{"formula": "Ti3SrBa2O9", "sg": "Amm2, orthorhombic", "case": "biaxially strained by -1.5% in the (001) plane, cell otherwise fixed", "xc": "GGA-PBE", "directional harmonic mean hole mass ⟨1/m_h*⟩⁻¹ [mₑ]": 1.109}
{"formula": "Pt2FeCuF12", "sg": "P-1, triclinic", "xc": "GGA-PBEsol", "net spin moment [μB/atom]": 0.31}
{"formula": "Ga3PAs2", "sg": "Cm", "case": "-1% uniaxial strain along [010]", "xc": "MACE-MPA-0 (machine-learned potential)", "remark": "without LO-TO splitting", "highest phonon wavenumber at q = 0 (without LO–TO splitting) [1/cm]": 338}
{"formula": "AlTi", "sg": "P-6m2, hexagonal", "xc": "PET-OMat-S (machine-learned potential)", "V/N [Å³ per atom]": 16.6}